Ag3PSe4 (space group P-43n, #218), Sn_P defect, sublattice concentration 1/4; mBEEF; calculated widest gap near the Fermi level 0.478 eV; calculated gap between filled and empty levels 0.000 eV